Calculated properties

Sr2CaInC [P4/mmm] was studied in HSE12s, where its density of states within about 0.2 eV of the Fermi energy equals 1.240 states/eV per atom, its VRH shear modulus G equals 15.07 GPa, its modulus of elasticity (Hill average) equals 39.25 GPa, its elastic constant C11 equals 59.00 GPa, its elastic constant C12 equals 15.75 GPa and its elastic constant C13 equals 18.81 GPa. Within DFT (PBEsol), MgHgZnS3 [Pmm2] is found to have a direction-averaged hole mass m_h (harmonic mean) of 0.412 m₀, a VRH shear modulus G of 20.99 GPa, a modulus of elasticity (Hill average) of 56.84 GPa, an isotropic Poisson ratio (VRH) of 0.354 and a polycrystalline longitudinal sound velocity of 4.392 km s⁻¹. Within TASK, LiLuC [F-43m] (on the lattice of LiScC) is found to have a theoretical smallest direct gap of 1.197 eV. Within DFT (r2SCAN), YbNi4Cd [F-43m] (-1% biaxial strain in the (111) plane) is found to have a lowest zone-center optical phonon frequency (negative if imaginary) of 126.3 cm-1. Within DFT (r2SCAN), VIrGe [F-43m] is found to have a direction-averaged hole mass m_h (harmonic mean) of 0.808 m₀, a VRH shear modulus G of 75.43 GPa, a modulus of elasticity (Hill average) of 201.7 GPa, an elastic constant C11 of 277.6 GPa and an elastic constant C12 of 170.8 GPa. IrCo2Al3 [P4/mmm] was studied in HSE03, where its theoretical energy band gap equals 0.00 eV. Within DFT (PBEsol), TaNi2Si2 [I4/mmm] (on the lattice of HfNi2Si2) is found to have a phonon resistivity ρ_ph perpendicular to c at T = 300 K of 30.79 micro-ohm cm, a ρ_ph(300 K) along c of 22.76 micro-ohm cm, a λ of 0.307 and an electronic mean free path ℓ at 300 K of 5.845 nm. Within rev-vdW-DF2, InGeAsS [P3m1] is found to have an elastic constant C13 of 17.80 GPa, an elastic constant C33 of 27.46 GPa, an elastic constant C44 of 15.56 GPa and an isotropic Poisson ratio (VRH) of 0.234. Within DFT-LDA, KLi2F3 [Immm] is found to have a CBM effective mass of 0.65 m₀. oP10-chromium tetraboride was studied in DFT (PBEsol), where its density of states within about 0.4 eV of the Fermi energy equals 0.117 states/eV per atom, its VRH shear modulus G equals 273.6 GPa, its modulus of elasticity (Hill average) equals 622.0 GPa, its highest Γ-point phonon frequency of the simulation cell equals 954.8 cm-1, its isotropic Poisson ratio (VRH) equals 0.137 and its polycrystalline longitudinal sound velocity equals 12.18 km s⁻¹. Within AM05, Pb4SSe2Te [P4/mmm] (-1% biaxial strain in the (001) plane) is found to have an E_strained − E_unstrained of 2.609 meV per atom and an average in-plane normal stress (+ tensile, − compressive) of -1.391 GPa. Within PET-OMat-S (machine-learned potential), Ca2YS3 [P-3m1] (+1.5% uniaxial strain along [0001]) is found to have an E_strained − E_unstrained of 1.430 meV per atom and a σ_uniaxial (tensile > 0) of 1.354 GPa. Within HSE03, B4N2PAs [P3m1] (+0.75% shear strain between [11-20] and [0001]) (remark: doubtful) is found to have a theoretical energy band gap of 0.20 eV. Sr4Pt [P2/m] (on the lattice of Ba4Pt) was studied in hybrid DFT (HSE06), where its theoretical energy band gap equals 0.00 eV. Mg3Hf3Ir3InGa2 [Imm2] was studied in hybrid DFT (HSE06), where its theoretical energy band gap equals 1.37 eV. Ba3STe2 [I4/mmm] was studied in hybrid DFT (HSE06), where its theoretical smallest direct gap equals 2.415 eV and its direction-averaged hole mass m_h (harmonic mean) equals 0.406 m₀.